First-principles data

crystal  case  method  remark  result
an O vacancy near the interface of amorphous La2O3 on amorphous SiO2  6.0 Å into the amorphous SiO2 from interface 1  DFT (r2SCAN)  one site in one model; a metastable level in HSE06; the same calculation in HSE06 missed its lab check  -1/-2 trap level above the valence band edge of amorphous La₂O₃ 3.63 eV
a-La₂O₃/a-HfO₂ interface with a nearby oxygen vacancy  1.5 Å from interface 2 in a-La₂O₃, coordinated by 1 Hf and 2 La  DFT (r2SCAN)  one site in one model; the glass itself may hold the carrier; a lower structure may be missing; the same calculation in HSE06 missed its lab check  +2/+1 trap level above the valence band edge of amorphous La₂O₃ 2.96 eV